the gas-phase addition MoO2I2 + N2H4 → MoO(NH2NH)(OH)I2 | transition-state theory with Eckart tunneling on ωB97M-V//ωB97X-D3(BJ) (remark: not checked against measurements; may be far slower at low pressure) | log₁₀[k_∞(100 °C)/(cm³ molec⁻¹ s⁻¹)]: -22.8 | log₁₀[k_∞(200 °C)/(cm³ molec⁻¹ s⁻¹)]: -21.3 | log₁₀[k_∞(300 °C)/(cm³ molec⁻¹ s⁻¹)]: -20.3 | log₁₀[k_∞(400 °C)/(cm³ molec⁻¹ s⁻¹)]: -19.5
gas-phase ligand exchange via proton transfer Rh(CH2CHCH2)3 + CH3CH(CH3)OH → Rh(CH3CH(CH3)O)(CH2CHCH2)2 + CH3CHCH2 | transition-state theory with Eckart tunneling on ωB97M-V//ωB97X-D3(BJ) (remark: this method missed its lab check on rates) | log₁₀[k_∞(100 °C)/(cm³ molec⁻¹ s⁻¹)]: -24.5 | log₁₀[k_∞(200 °C)/(cm³ molec⁻¹ s⁻¹)]: -22.8 | log₁₀[k_∞(300 °C)/(cm³ molec⁻¹ s⁻¹)]: -21.6 | log₁₀[k_∞(400 °C)/(cm³ molec⁻¹ s⁻¹)]: -20.8
gas-phase reaction CH3C(O)OH + Si(OH)(OSiH3)3 → H2O + Si(OSiH3)3(OC(O)(CH3)), second reactant: a molecular model of a lone silanol; surface modeled: silica | transition-state theory with Eckart tunneling on ωB97M-V//ωB97X-D3(BJ) (remark: not checked against measurements) | log₁₀[k_∞(100 °C)/(cm³ molec⁻¹ s⁻¹)]: -21.9 | log₁₀[k_∞(200 °C)/(cm³ molec⁻¹ s⁻¹)]: -20.9 | log₁₀[k_∞(300 °C)/(cm³ molec⁻¹ s⁻¹)]: -20.3 | log₁₀[k_∞(400 °C)/(cm³ molec⁻¹ s⁻¹)]: -19.8
insertion reaction SiH2Cl2 + SiF2 → SiH2ClSiClF2 in the gas phase | transition-state theory with Eckart tunneling on ωB97M-V//ωB97X-D3(BJ) (remark: this method missed its lab check on rates; may be far slower at low pressure) | log₁₀[k_∞(100 °C)/(cm³ molec⁻¹ s⁻¹)]: -24.1 | log₁₀[k_∞(200 °C)/(cm³ molec⁻¹ s⁻¹)]: -22.0 | log₁₀[k_∞(300 °C)/(cm³ molec⁻¹ s⁻¹)]: -20.7 | log₁₀[k_∞(400 °C)/(cm³ molec⁻¹ s⁻¹)]: -19.7